First-principles data

We ran DFT (r2SCAN) on the (100) surface of TaNb4Mo5 (P4/mmm) (ending in TaNb4 over 5 Mo and, on the other side, ending in 5 Mo over TaNb4) and found that its mean surface energy is 3.35 J/m² and its mean tensile surface stress averaged over directions is 2.0 N/m.
When the (10-11) surface plane of hexagonal Mg3FeAl9Si5 (P-62m) (Si-terminated, with Al beneath and, on the other side, Al-terminated, with Al and MgSi beneath) is calculated with DFT (r2SCAN), the mean surface energy is 1.05 J/m² and the mean tensile surface stress averaged over directions is 0.8 N/m.
When the (10-10) surface plane of trigonal SrNi2F6 (P-31m) (SrF2-terminated, with Ni beneath and, on the other side, Ni-terminated, with 2 F beneath) is calculated with r²SCAN+U, the mean surface energy is 0.88 J/m², the filled surface states above valence top is 0.20 eV, the empty surface states below conduction bottom is 1.01 eV and the mean tensile surface stress averaged over directions is -0.1 N/m.
We ran DFT (r2SCAN) on the (100) surface plane of cubic Hf3ZrBN3 (Pm-3m) (HfZrN2-terminated, with Hf2BN beneath and, on the other side, Hf2BN-terminated, with HfZrN2 beneath) and found that its mean surface energy is 1.68 J/m² and its mean tensile surface stress averaged over directions is 3.5 N/m.